cubic ZrOS(110) covered by cubic Li2S(110); r²SCAN+rVV10 with HSE06 band edges; VBM of Li2S relative to ZrOS: -0.103 eV; CBM of Li2S relative to ZrOS: 0.740 eV
In0.375Ga0.625As0.0625Sb0.9375/AlAs1−xSbx (x = 0.6875) interface (substrate: In0.125Al0.875Sb(001)); HSE06 with spin–orbit coupling; CBM of AlAs0.3125Sb0.6875 relative to In0.375Ga0.625As0.0625Sb0.9375: 0.496 eV; VBM of In0.375Ga0.625As0.0625Sb0.9375 relative to AlAs0.3125Sb0.6875: 0.449 eV; calculated E_g(In0.375Ga0.625As0.0625Sb0.9375): 0.246 eV; calculated E_g(AlAs0.3125Sb0.6875): 1.19 eV
NaSbO3/AgTaxNb1−xO3 (x = 0.25) interface (substrate: NaSbO3(001)); a dielectric-dependent hybrid with spin–orbit coupling (remark: this method failed a lab check: barrier for electrons); CBM of AgTa0.25Nb0.75O3 relative to NaSbO3: 0.283 eV
film of fcc Au(100) on cubic HfN(100); r²SCAN+rVV10; ideal work of separation (W_sep): 2.61 J/m^2; smallest cross-interface atomic separation: 2.74 Å; contact potential V_c: 3.04 eV